Computed values

crystal, space group, theory, remark, highest-frequency Γ mode without LO–TO splitting [1/cm]
In4GaPAs4, R3m, PBEsol, without LO-TO splitting, 338
CaLaNb2O6, R32, PBEsol, without LO-TO splitting, 664